DFT results

## Ca1 S2 Se2 Y2 (Pnma)
r2SCAN+rVV10 results
G-modulus: 31 GPa
tensile modulus: 79 GPa

## O9 V3 Y2 (P2₁)
r2SCAN+U results
theoretical density: 4.94 g/cm³
decomposition energy (negative if stable): 108 meV atom⁻¹

## Ba2 Cu2 Na3 (Cmmm)
rev-vdW-DF2 results
E_f: -0.05 eV/atom

## Hf3 N1 (R3̄c), (011̄2) surface
r2SCAN meta-GGA results
work function: 3.83 eV

## Ge1 S2 Y3 (P3̄m1)
r2SCAN meta-GGA results
r2SCAN square-wire resistivity ρ (w = 8 nm, T = 300 K, any SOC correction included): 64.5 μΩ cm
electron Drude lifetime τD at T = 300 K from r2SCAN, with spin–orbit correction if any: 9.2 fs
electron-phonon resistivity at 77 K in the Ziman approximation: 5.45 μΩ cm
r2SCAN plasma energy including any spin-orbit correction: 3.79 eV
relative increase in electron-phonon resistivity with temperature at 300 K in r²SCAN (spin-orbit correction included, if any): 0.367 % per K
ρ_max/ρ_min over directions (r2SCAN, SOC-corrected where applicable): 1.02

## zinc-blende CdSe (F-43m)
r2SCAN meta-GGA results
high-frequency dielectric constant ε∞ (r2SCAN): 6.53
experiment: CdSe (wurtzite, P63mc): electronic permittivity 5.98 (averaged)

## Sc1 Te1 (P6₃/mmc)
DFT (PBEsol) results
theoretical density: 5.88 g/cm³
decomposition energy (negative if stable): 9 meV atom⁻¹
DOS at EF: 0.52 per eV per atom
experiment: Sc1 Te1 (hexagonal, P63/mmc): density 5.65 g/cm³ (298 K)

## Ba4 La1 O5 (I4)
r2SCAN+rVV10 results
mean atomic volume: 20.0 Å³ per atom